Simulation summary

According to r2SCAN+rVV10, the reaction SiHCl3(g) → SiHCl2* + Cl* (dissociative adsorption) at the two atoms of one dimer (bare Si and bare Si) on H/Si(001)-(2×1), H-covered everywhere but the reaction site (periodic surface cell, 2.36 nm²) (remark: this method missed its lab check on barriers) has an activation energy from the adsorbed state of 0.18 eV, an energy of the transition state above the separated reactants of -0.18 eV, a backward reaction barrier of 2.24 eV and a maximum uphill energy along the reaction pathway, from any state to any later one of 0.18 eV. At the optB88-vdW//r2SCAN+rVV10 level, the reaction [C6H4N3]H* + HfCp(NMe2)3 → [C6H4N3]Hf(C5H5)(NMe2)2* + HNMe2 (HfCp(NMe2)3 = (cyclopentadienyl)tris(dimethylamido)hafnium) at a full inhibitor layer of benzotriazole (bound by benzotriazole → C6H5N3*; 2.0 per nm²) on bare W(110) (1.48 nm² cell) (remark: not checked against measurements) shows a reaction energy from the separated reactants to the separated products of -0.65 eV. At the DFT-PBEsol level, the band of the bend of NH bonded to Hf and Si (mixed with the symmetric N-C stretch of CH3 bonded to N; one mode per cell) at the reacting site after the step N-H* + Hf(NMe2)4 → N-Hf(NMe2)3* + HNMe2 on NH₂/NH-terminated β-Si₃N₄(0001) (6.0 NH₂ nm⁻², 6.0 NH nm⁻²) (supercell cross-section 1.5 nm²) (remark: not checked against measurements; the product may have lower forms; rough, from few k-points) shows an integrated IR absorption intensity per cell, summed over both in-plane polarisations of 160 km/mol. At the ωB97X-D3(BJ) level, the gas-phase reaction Hf(CH3)2Cp2 + Si(OH)(OSiH3)3 → Hf(OSi(OSiH3)3)(CH3)2Cp + CpH (second reactant: a molecular model of a lone silanol; surface modeled: silica) shows a R_Hf–C (reacting bond in reactant 1) of 2.50 angstrom, a Mayer bond order of the reacting Hf-C bond in the first reactant of 1.67, an atomic charge of Hf in the first reactant from Hirshfeld population analysis of 0.53 e, a separation between the H and O atoms of the second reactant's reacting bond of 0.96 angstrom and a H–O Mayer bond order in the second reactant (reacting bond) of 0.93. At the r2SCAN-D4/SMD//B3LYP-D4 level, H₂O + GeF₂(SiH₃)₂ → GeF₂(OH)(SiH₃) + SiH₄ (in water) (undissociated species, c = 1 mol/L, pure H2O as implicit solvent only) (remark: checked against only a few measurements) shows a free-energy change ΔG from reactants to products at 25 °C of -38.2 kJ mol⁻¹. At the DFT-r2SCAN level, a Zn atom (bonded to 5 O; to 4 O without the defect; 3.16 Å from the defect) at an O vacancy holding one H (charge -1; as H on metal; the missing O was bonded to 2 In and 2 Zn; nearest metals Zn at 1.9 Å, In at 1.9 Å, Zn at 2.3 Å, In at 2.6 Å and Zn at 3.7 Å) in amorphous InGaZnO_x (In/Ga/Zn molar ratio 2/1/3) (remark: not checked against measurements; a learned potential made the glass; it may ionize in a larger cell; metals trap two of the electrons, and in HSE06 such forms are almost never as stable as charge +1; without the cell's charged background, about 0.2 eV higher per unit of positive charge; with the core hole its sign may differ) shows an initial-state ΔBE(Zn 1s) vs. the Zn mean in the defect-free film of -0.27 eV and a Zn 1s binding energy shift without final-state effects, relative to the same atom in the absence of the defect of 0.04 eV. According to rev-vdW-DF2, one Rh atom filling a single Ni vacancy 0.7 Å beneath the Si-terminated (111) facet of NiSi₂ has a height of the rhodium atom over the uppermost atoms of the pristine surface of -0.64 angstrom, a deviation of the rhodium atom from the regular lattice position of 0.08 angstrom, a nearest-neighbor Rh–Si distance of 2.39 angstrom, a QTAIM charge of Rh of -1.45 e and a Δr_max (host atoms) of 0.08 angstrom. According to HSE06 (relaxed in HSE06), an O vacancy in amorphous In-Ga-Zn oxide (In:Ga:Zn = 5:1:6) (162-atom sample no. 3, Fermi level at the conduction band minimum, against ½O2) (remark: a learned potential made the glass; not checked against measurements; the highest saddle's energy is only estimated; corrected for the glass's own relaxation) has an E_f + E_m (lowest formation energy, long-range migration barrier), q = +2 of 2.92 eV. At the harmonic transition-state theory on r2SCAN+rVV10//rev-vdW-DF2 level, Zn(C₂H₅)₂F(ads) → Zn(C₂H₅)₂(ads) + F(ads) on the Mo(110) surface (remark: the same calculation in rev-vdW-DF2 missed its lab check on barriers; a bond is so stretched that an adsorbate may be little more than its pieces; the path may not begin at the reactant's pose; no saddle was found on the path) shows a lg(k_fwd/s⁻¹) at 200 °C of 12.9, a lg(k_fwd/s⁻¹) at 300 °C of 13.0 and a lg(k_fwd/s⁻¹) at 400 °C of 13.1. According to DFT-r2SCAN, an In atom (bonded to 6 O; to 5 O without the defect; 3.80 Å from the defect) at an O vacancy holding one H (charge +1; as H on metal; the missing O was bonded to 4 In; nearest metals In at 2.1 Å, In at 2.2 Å, In at 2.3 Å, In at 2.6 Å and In at 3.5 Å) in amorphous InGaZnO_x (In/Ga/Zn molar ratio 10/1/1) (remark: such values missed their lab check, which had only other elements; a learned potential made the glass; the sign means little, as η is near 1) has a ¹¹⁵In quadrupolar coupling constant C_Q of -350 MHz and a η (EFG) of 0.91. According to r2SCAN+rVV10, acetone adsorbed on hydroxylated anatase TiO2(001), with 4.7 terminal OH per nm² (adsorbed as the whole molecule, 0.78 per square nanometre) (remark: the real surface's reconstruction is left out; at best metastable, as a reacted form is lower in r2SCAN+rVV10) has a deformation energy of the surface of 0.12 eV, a molecular deformation energy on adsorption of 0.02 eV, an interaction energy of the deformed adsorbate and surface of -0.93 eV and a nonlocal correlation contribution to the adsorption energy (dispersion) of -0.20 eV. According to DFT-r2SCAN, O at 8 atoms per nm² sandwiched by Os₂Al₃-type Ru₂Al₃(110) on either side (stack given from the bottom upwards, close-packed rows aligned) (remark: an idealized interface; a lower structure may exist) has an average Bader charge per O atom in the interlayer of -1.78 e, a nearest-neighbor O-Al distance (shortest) of 1.80 angstrom and a nearest-neighbor O-Ru distance (shortest) of 2.30 angstrom. According to r2SCAN+rVV10, the reaction O-H* + Hf(OtBu)4 → O-Hf(OtBu)3* + tBuOH (Hf(OtBu)4 = tetrakis(tert-butoxo)hafnium) on amorphous WO₃, OH coverage 4.1 nm⁻² (native WOx model) (simulation cell cross-section 1.46 nm²) (remark: not checked against measurements; one patch of a glass that a learned potential made) has an E(adsorbed products) − E(separated reactants) of -2.09 eV, a reaction energy from the separated reactants to the separated products of -0.81 eV and a gaseous product desorption energy of 1.29 eV. According to r2SCAN ΔSCF on r2SCAN+rVV10 geometries, a surface Si atom (bonded to 4 Ni, and to C of the adsorbate; level with the adsorbate-free surface's top heavy atom) beside reacted CF3 (split into CF2 (on Si) and F (on Si)) on pristine (010) facet of Pnma NiSi (smallest lattice constant b) (θ = 0.89 nm⁻²) (remark: its lab check passed, but had no case like this; the thin slab distorts; the surface is metastable, as it has a lower form; other products may be lower) has an E_B(Si 2p3/2) (E_F = 0, calibrated to one experimental line) of 99.10 eV, a binding energy offset of the silicon 2p3/2 photoemission peak from the substrate's own peak of -0.47 eV, an initial-state component of the Si 2p3/2 binding energy shift with respect to the substrate line of -0.40 eV and a final-state component of the Si 2p3/2 CLS (referenced to the substrate line) of -0.07 eV. At the r2SCAN-D4//ωB97X-D3(BJ) level, gaseous BEt2 (name: diethylboron) shows an adiabatic ionisation energy of 5.97 eV. At the ωB97M-V//ωB97X-D3(BJ) level, dissociative ionization of gas-phase CH₂FCHF₂ by electron impact to give CHF₂CHF⁺ + H + 2e⁻ (parent molecule: 1,1,2-trifluoroethane) shows a thermodynamic threshold (T = 0 K) of 13.44 eV. According to r2SCAN+rVV10, the etch step (*Ge)2(*GeH)GeH + H2O(g) + H2O(g) → (*Ge)2(*GeH)Ge(OH) + H2(g) + H2O(g) (H2O replacing H, with a second H2O as the proton's relay) on Ge(100)-(2×1), with one H on each dimer atom (1.28 nm² cell) (remark: not checked against measurements) has a combined adsorption energy E_ads of both molecules in the pre-reaction complex (negative if favourable) of -0.68 eV, a reaction energy from separated reactants to separated products of -0.01 eV, a reaction energy before product desorption (relative to isolated reactants) of -0.58 eV and an energy required to desorb both gaseous products of 0.57 eV. At the optB88-vdW//r2SCAN+rVV10 level, bis(ethylcyclopentadienyl)ruthenium adsorbed on a full inhibitor layer of CF3COOH (bound by CF3COOH + OH* → C2O2F3* + H2O; 3.4 per nm²) on a-SiO₂ slab with 4.1 surface OH per nm² (simulation cell cross-section 1.45 nm²) (remark: not checked against measurements; crowded by its periodic images; one patch of a glass that a learned potential made; the slab has a lower form) shows an adsorption energy for molecular (undissociated) adsorption, negative if favourable of -0.98 eV. At the DFT-PBEsol level, LuZn₂ [Imma, No. 74] (r2SCAN-relaxed structure, a < b < c) shows a ballistic conductance per unit area across the (001) plane of 0.486 ×10¹⁵ S/m², a ballistic conductance per unit area across the (100) plane of 0.629 ×10¹⁵ S/m², a ballistic conductance per unit area across the (010) plane of 0.566 ×10¹⁵ S/m², a ballistic conductance per unit area across the (110) plane of 0.630 ×10¹⁵ S/m², a ballistic conductance per unit area across the (101) plane of 0.608 ×10¹⁵ S/m² and a ballistic conductance per unit area across the (011) plane of 0.555 ×10¹⁵ S/m². According to ωB97M-V/C-PCM//B3LYP-D4, the splitting of Si(OSiH₃)F₂-OSiH₃ (SiO₂ model cluster) at the Si–O bond by H₂O₂ (its O–O bond remaining unbroken) under aqueous conditions (3 additional explicit H₂O, etchant at 1 mol L⁻¹, associative reaction path) (remark: this method missed its lab check; the change with temperature is unreliable) has a decadic logarithm of the Eyring–Polanyi rate per bond in s⁻¹ at 80 °C with etchant at 1 mol dm⁻³ of 0.1. At the RPBE on rescaled rev-vdW-DF2 geometries level, the δ-Ni₂Si(100) slab in which one Si atom 3.5 Å below the Ni-terminated surface is replaced by Ga (shortest axis b, longest axis c) (remark: the same calculation in rev-vdW-DF2 missed its lab check on pure metals; the clean slab may be magnetic) shows a substitutional impurity formation energy (μ_Ga set by gaseous GaH₃ minus 3/2 H₂, μ_Si by bulk solid Si) of -0.54 eV. According to r2SCAN+rVV10, Hf(NEtMe)4 adsorbed on fluorinated α-Al2O3(0001), with 15.3 bridging F per nm² (coverage 0.73 per nm², intact) has a deformation energy of the surface of 0.00 eV, a molecular deformation energy on adsorption of 0.03 eV, an interaction energy of the deformed adsorbate and surface of -0.73 eV and a nonlocal correlation contribution to the adsorption energy (dispersion) of -0.63 eV. At the HSE06 on r2SCAN+rVV10 geometries level, ZrO₂ + 12.5 at.% Te (cation basis), orthorhombic Pbca, antipolar (zero stress, one Zr₂₈Te₄O₆₄ special quasirandom structure (SQS)) (remark: not checked against measurements) shows an energy referenced to the polar Pca21 structure of 15.7 meV per formula unit. At the RPBE-D3//r2SCAN+rVV10 level, Sn(NMe2)4 adsorbed on Si0.5Ge0.5(100)-(2×1), with one H on each dimer atom (coverage 0.82 per nm², reacted: split into SnC6H18N3 (on Ge) and C2H6N (on Si), 1 Sn-N bond opened) (remark: not checked against measurements; one random arrangement of the alloy; other products may be lower) shows a ΔE_ads, reactive, from the gas phase (exothermic < 0) of -1.32 eV. At the rev-vdW-DF2 level, Al₃Sc(111) slab, Al/Sc-terminated, with adsorbed atomic C (remark: an adsorbed atom has sunk below the surface) shows a d(C_ads–Al_surf), shortest of 2.06 angstrom and a d(C_ads–Sc_surf), shortest of 2.13 angstrom. According to LAK + Boltzmann transport with a constant mean free path, Mo₅Ge₃C [P6₃/mcm, No. 193] (structure optimized with r2SCAN) (remark: the same calculation in r2SCAN missed its lab check; so anisotropic that a polycrystal's value can lie far from the mean) has an apparent charge-carrier density from the modulus of the mean Hall constant at 295 K of 3.45 ×10²² cm⁻³ and a ratio of Hall mobility to mean free path (in nm) at 295 K of 1.14 cm²/Vs. According to rev-vdW-DF2 on r2SCAN+rVV10 geometries, one H2 molecule in vitreous MgSiO₃ (at the minimum-energy site of one simulation cell, centre 2.13 Å from the closest atom of the guest-free glass, closest contact H···Mg = 2.09 Å) (remark: not checked against measurements; a learned potential made the glass) has an insertion energy (from the gas phase, negative when bound) of -0.02 eV. At the rev-vdW-DF2 level, a bilayer of H-WSTe (Te-W-S from the bottom) on MoSe2 in AbA AbA stacking (site order bottom to top, uppercase = anion, coherently strained layers) (remark: not checked against measurements) shows an electrostatic potential difference (vacuum above minus vacuum below) of -1287.6 mV. At the r2SCAN+rVV10 level, HfO₂:Si (Pca2₁, Si on 9.38% of cation sites) (zero stress, one Hf₂₉Si₃O₆₄ special quasirandom structure (SQS)) (remark: the polar phase is strongly distorted) shows a cell volume divided by the number of cation sites of 32.88 Å3 and an average polar distortion amplitude per anion, measured from the fluorite positions of 0.172 angstrom. According to HISS, a Ga vacancy near the interface of Al2O3 on GaN(0001) (1.6 Å into the GaN from interface 2, the N face, (000-1), of GaN against Al2O3, at a site bonded to 4 N, Fermi level at the VBM of GaN, against α-Ga) (remark: one site in one model; the defect moves or rebonds away from this site; not converged with the cell's size; a hybrid's energy for a metal is a doubtful reference; not checked against measurements) has a formation energy, charge state +4 of 2.01 eV. According to PBEsol ΔSCF on r2SCAN+rVV10 geometries, an S atom (in CH3S; bonded to C, and to 3 Co of the surface) of reacted MeSH (split into CH3S (on Co) and H (on Co)) on bare Co(0001) (coverage 1.19 per nm²) (remark: not checked against measurements; other products may be lower) has a core-level S 2p3/2 binding-energy shift (relative to S bonded to H and C in gaseous MeSH, after adding the adsorbate-free surface's work function) of -1.98 eV. At the PBEsol on r2SCAN+rVV10 geometries level, an isolated slab with 6 metal-atom layers built from bulk ferroelectric Pca21 Hf₀.₅Zr₀.₅O₂ in the (100) orientation (polar axis c, Hf and Zr in alternate planes, 1×2 cell, bare, doped with 1 La for Hf and 1 interstitial H per 51 Å² cell, dopants in the second cation layer at the face with the lower vacuum level before doping) (remark: the same calculation in r2SCAN+rVV10 missed its lab check; includes a move of the H to the surface) shows a dopant segregation energy (mid-film reference, negative when segregation is favored) of -0.901 eV per La.